Formula, Space group, Theory, L* (CIELAB colour), CIE 1976 a* coordinate, b* (CIELAB color), C* (CIELAB color)
BaGa2Sn3, P6/mmm, DFT (r2SCAN), 90, 0.00, 3, 3
Ta2Ni2Ru, P4/mbm, DFT (r2SCAN), 78, 2, -2, 3
Ni4RuAl5, P4/mmm, DFT (r2SCAN), 73, -4, 2, 4
La6FeNiIn2, I4mm, DFT (r2SCAN), 78, -2, -1, 3
BaCa2Mg3, P4/mmm, DFT (r2SCAN), 83, -5, 4, 7
MnRh2Zn, Fm-3m, DFT (r2SCAN), 79, 2, 2, 2
cubic Laves phase CeNi2, -, DFT (r2SCAN), 84, -3, 2, 3
ZrNiAu, I4mm, DFT (r2SCAN), 76, 0.00, 0.00, 0.00
ScAg3Zn2, P63/mmc, DFT (r2SCAN), 80, 6, 10, 11
Pd2PtAu9, P4/mmm, DFT (r2SCAN), 78, 7, -1, 7
Hf2NiRu, P4/mmm, DFT (r2SCAN), 74, -1, 4, 4
Y2CoRu3, R-3m, DFT (r2SCAN), 86, -1, 4, 5